Compound; Symmetry; Case; Theory; Remark; Result
ordered Ta0.4Nb0.6Ru; P2/m, #10; neutral vacant tantalum site, 30-atom supercell, elemental reference states; r²SCAN+SOC; doubtful: it includes the strain energy of another functional's geometry; formation energy E_f 3.40 eV
CoMnRuV; F-43m, #216; copper on the manganese site, substituted fraction x = 1/8; r2SCAN; doubtful: the cells may be in different spin or electronic states, so their differences needn't come from the stated change; total spin magnetic moment of the cell 34.49 μB
B5H3O11Sr2; C2, #5; -; HSE06; -; "a 10.25 angstrom; b-axis lattice constant 8.012 angstrom; lattice parameter c 6.396 angstrom"
LaNa2Se4Y; P2/m, #10; -; DD-r²SCANH; -; "calculated max. energy gap near E_F 3.405 eV; calculated occupied-unoccupied gap 3.405 eV"